{"formula": "HgGa2Se2", "case": "(010) film, about 9 Å thick ({11-20} on the underlying hexagonal axes), with Te for the outermost Se", "xc": "sX-LDA", "E_vac − E_VBM [eV]": 5.01}
{"formula": "Ca4GeS5", "case": "(100)-cut slab, around 9 Å in thickness, indices relative to the ordered structure's axes, outermost Ca exchanged for Pb", "xc": "TM", "E_vac − E_VBM [eV]": 4.34}
{"formula": "Zn2MgTe3", "sg": "No. 9", "case": "(010) facet, film 19.8 angstroms in thickness", "xc": "DFT-r2SCAN", "E_vac − E_VBM [eV]": 5.57}
{"formula": "SnAg2BeS4", "sg": "No. 82", "case": "(100) facet, film 14.1 angstroms in thickness", "xc": "DFT-HSE06", "E_vac − E_VBM [eV]": 6.01}
{"formula": "HfZnN2", "sg": "No. 166", "case": "(11-20) facet, film 6.6 angstroms in thickness", "xc": "vdW-DF3-opt1", "E_vac − E_VBM [eV]": 4.70}
{"formula": "AgHS", "sg": "Ama2", "case": "(110) surface, 10.8 Å film", "xc": "HSE12s", "E_vac − E_VBM [eV]": 6.12}
{"formula": "BaO3", "sg": "No. 41", "case": "(010) facet, film 3.6 angstroms in thickness", "xc": "DFT-HSE06", "E_vac − E_VBM [eV]": 5.11}
{"formula": "Bi2AgSe3Cl", "sg": "No. 11", "case": "(010) facet, film 4.1 angstroms in thickness", "xc": "HISS", "E_vac − E_VBM [eV]": 6.22}
{"formula": "wolframite-type magnesium molybdate", "sg": "No. 13", "case": "(110) facet, film 3.6 angstroms in thickness", "xc": "DFT-PBEsol", "E_vac − E_VBM [eV]": 6.96}
{"formula": "Ga3BNAs3", "sg": "No. 8", "case": "(010) facet, film 5.5 angstroms in thickness", "xc": "DFT-HSE06", "E_vac − E_VBM [eV]": 5.37}
{"formula": "ordered Sc0.2In0.6Ga0.2N", "sg": "No. 160", "case": "(11-20) facet, film 3.4 angstroms in thickness", "xc": "AM05", "E_vac − E_VBM [eV]": 4.54}
{"formula": "Cs2NH5", "sg": "Cm", "case": "(010) surface, 8.8 Å film", "xc": "TASK", "E_vac − E_VBM [eV]": 3.15}
{"formula": "orthorhombic cadmium stannate", "case": "(110) facet, film 9.7 angstroms in thickness", "xc": "r2SCAN+rVV10", "E_vac − E_VBM [eV]": 5.14}